{"formula": "Co2N", "sg": "Pnnm", "case": "+3.6% shear strain between [001] and [100]", "xc": "HSE06", "calculated band gap [eV]": 0.00}
{"formula": "orthorhombic AlTi5", "sg": "Cmmm, orthorhombic", "xc": "PET-OMat-S (machine-learned potential)", "volume per atom [Å^3/atom]": 17.0}
{"formula": "trigonal Sn4HfS6Se4", "sg": "P3m1, trigonal", "case": "+1.5% biaxial strain in the (0001) plane", "xc": "PET-OMat-S+D3(BJ) (machine-learned potential)", "volume per atom [Å^3/atom]": 23.8}
{"formula": "cubic Nb3TiC4", "sg": "Pm-3m, cubic", "case": "on the lattice of Nb3CrC4", "xc": "r2SCAN", "mean NN distance [Å]": 2.215, "mean distance between the titanium site and the 6 closest atoms [Å]": 2.215}
{"formula": "Al4AsSb3", "sg": "Amm2", "xc": "PBEsol", "harmonic average of the effective mass of holes over crystal directions [m_e]": 0.195, "G_VRH [GPa]": 30.67, "E_Hill [GPa]": 78.05, "polycrystalline Poisson's ratio ν (Hill average)": 0.272, "hardness (Vickers, empirical estimate) [GPa]": 4.632}
{"formula": "MgZnSn2Se3Te", "sg": "Cm", "xc": "r2SCAN", "remark": "doubtful: the cell and its end members may not have kept one structure", "mixing energy relative to Mg2Sn2Se3Te and Zn2Sn2Se3Te in the Cm structure [meV atom⁻¹]": 3.516}
{"formula": "Hf3C2O", "sg": "P-3m1", "xc": "HSE06", "volume per atom [Å^3/atom]": 12.4}
{"formula": "tetragonal Ga7NP6", "sg": "I-4m2, tetragonal", "xc": "GFN1-xTB (tight binding)", "remark": "without LO-TO splitting", "ω_max(Γ) [cm⁻¹]": 381}